Simulation summary

r2SCAN+rVV10 gives Rb₄La₃AcTe₈ in R-3m, rhombohedral a volume of 41 Å³/atom.

r2SCAN gives Ti₄Zn₃In in P4/mmm, tetragonal a largest spin moment within a sphere of 0.82 μB and a best other order less best altermagnet of -113 meV per magnetic atom.

r2SCAN gives NiPdAs in P4/nmm, tetragonal a reflectance (450 nm) of 44 %, a reflectance (550 nm) of 49 %, a reflectance (633 nm) of 47 % and a reflectance (650 nm) of 47 %.

r2SCAN gives ScMnCoP₂ in I-4m2, tetragonal a net magnetic moment of 0.0 μB/atom.

r2SCAN gives Sr₃Al₂Ge₄ in C2/m, monoclinic a shear modulus of 26.7 GPa, a Young's modulus of 67.4 GPa, a Poisson ratio of 0.26, a density of 4.42 g/cm³, a hydrostatic bulk modulus of 46.2 GPa and a universal anisotropy index of 0.52.

r2SCAN gives Sr₂Ca₆P in Fm-3m, cubic a unscreened plasma energy of free electrons of 1.89 eV, a lowest plasmon of 9.26 eV, a plasmonic quality −ε1/ε2 at 633 nm of 0.58, a sunlight absorbed by an opaque piece of 46 %, a daylight through a 10 nm film of 60 % and a mean interband ε2 from 800 to 2500 nm of 28.

r2SCAN predicts that Ho₅NiPb₃ in P6₃/mcm, hexagonal has a nearest neighbours (Ho–Ni) of 2.71 Å and a nearest neighbours (Ho–Pb) of 3.15 Å.

r2SCAN predicts that HfZr3Ge2 in Fmm2 has a mean interband ε2 from 800 to 2500 nm of 27.

r2SCAN gives Zr₅C₄ in R-3m, rhombohedral a mean Bader charge (Zr) of 1.67 e and a mean Bader charge (C) of -2.09 e.

r2SCAN+rVV10 predicts that Rb₂LiCmCl₆ in Fm-3m, cubic has a formation energy of -2.4 eV/atom.

HSE06 gives SrPdP in Pmc21 a calculated least direct gap of 0.59 eV, a calculated band gap with spin-orbit coupling of 0.50 eV and a calculated least direct gap with spin-orbit coupling of 0.53 eV.

r2SCAN predicts that Y3Pd4In2 in C2/m has an interband ε2 (0.5 eV) of 88, an interband ε2 (0.75 eV) of 56, an interband ε2 (1 eV) of 32, an interband ε2 (1.25 eV) of 22, an interband ε2 (1.5 eV) of 15 and an interband ε2 (2 eV) of 11.